DFT results

crystal  space group  system  theory  remark  result
ordered Hf0.875Zr0.125O2  P1, No. 1  -  r2SCAN meta-GGA  signs depend on the cell's orientation  piezoelectric strain coefficient (d21) 3.2 pC/N; piezoelectric strain coefficient (d22) -0.9 pC/N; piezoelectric strain coefficient (d23) 2.6 pC/N; piezoelectric strain coefficient (d24) 0.0 pC/N; piezoelectric strain coefficient (d25) 0.1 pC/N; piezoelectric strain coefficient (d26) 0.2 pC/N
SrZnBi2  I4/mmm  -  r2SCAN + SOC  The undoped crystal's own electrons and holes change the coefficient by 10 μV/K or more up to 10²⁰ per cm³ at 300 K, up to 10²¹ at 600 K and up to 10²¹ at 900 K, and the second set's often at heavier doping and lower temperature too. Those values, of which some even have their sign reversed, hang on the overlap, and on giving electrons and holes the same relaxation time. r2SCAN can close a real gap. HSE06 gives these bands no gap  undoped conductivity over relaxation time (300 K) 67 ×10¹⁸ per Ω m s; undoped conductivity over relaxation time (600 K) 100 ×10¹⁸ per Ω m s; undoped conductivity over relaxation time (900 K) 140 ×10¹⁸ per Ω m s
SrHf4(AsO4)6  R-3, No. 148  -  r2SCAN meta-GGA  -  rms displacement at 298 K (Sr, c) 0.073 Å; rms displacement at 298 K (Sr, perpendicular to c) 0.196 Å; rms displacement at 298 K (Hf, c) 0.069 Å; rms displacement at 298 K (Hf, perpendicular to c) 0.077 Å; rms displacement at 298 K (As, c) 0.085 Å; rms displacement at 298 K (As, perpendicular to c) 0.078 Å
shimazakiite-4O (dicalcium diborate)  -  -  r2SCAN meta-GGA  -  static dielectric constant 7.4
CuWO4 (cupric tungstate)  P-1, No. 2  for T = 300 K  r2SCAN meta-GGA  -  frequency below which heat is carried (50%) 45 cm-1; frequency below which heat is carried (90%) 177 cm-1
Ca2TaN3  Cmc21, No. 36  -  r2SCAN meta-GGA  -  electronic permittivity 5.01; ionic permittivity 5.50; refractive index 2.24; birefringence 0.058; reflectance below the gap 0.146; electronic polarisability 13.3 Å³ per formula unit
PtSnF6  C2/m, No. 12  for T = 300 K  r2SCAN+rVV10  -  lattice thermal conductivity within one 100 nm grain (a) 1.0 W/(m K); lattice thermal conductivity within one 100 nm grain (b) 3.1 W/(m K); lattice thermal conductivity within one 100 nm grain (c) 2.4 W/(m K)
AgZnPO4 (silver zinc phosphate)  P21/c, No. 14  -  r2SCAN meta-GGA  -  isochoric specific heat at 298 K 0.462 J/(g K)
LuNi4Cd  F-43m, No. 216  -  r2SCAN meta-GGA  -  phonon energy below which half of the resistivity at 77 K lies 18 meV
KBa3NbO6  R-3c, No. 167  for T = 600 K  r2SCAN meta-GGA  -  lattice thermal conductivity within one 100 nm grain (a) 1.3 W/(m K); lattice thermal conductivity within one 100 nm grain (b) 1.3 W/(m K); lattice thermal conductivity within one 100 nm grain (c) 1.4 W/(m K)
massicot (plumbous oxide)  -  for T = 300 K  r2SCAN+rVV10  -  frequency below which heat is carried (50%) 34 cm-1; frequency below which heat is carried (90%) 258 cm-1
alpha-titanium nitride bromide  Pmmn, No. 59  -  r2SCAN+rVV10  -  isochoric specific heat at 298 K 0.424 J/(g K)